Computed values

BiInTe in Pnma was studied in G₀W₀@r2SCAN, where its electron complexity factor (G0W0) equals 2.7, its m$_e$* (G0W0, lightest direction) equals 0.12 m₀, its m$_e$* (G0W0, heaviest direction) equals 0.87 m₀, its assured electron Fermi-surface complexity factor N$_v$*K* at the G₀W₀ level equals 2.7 and its assured electron DOS mass m$_{de}$ from one-shot GW equals 0.38 m₀.
bixbyite In2O3 in Ia-3 was studied in G₀W₀@r2SCAN, where its electron complexity factor (G0W0) equals 1, its m$_e$* (G0W0, lightest direction) equals 0.21 m₀, its m$_e$* (G0W0, heaviest direction) equals 0.21 m₀, its assured electron Fermi-surface complexity factor N$_v$*K* at the G₀W₀ level equals 1 and its assured electron DOS mass m$_{de}$ from one-shot GW equals 0.20 m₀.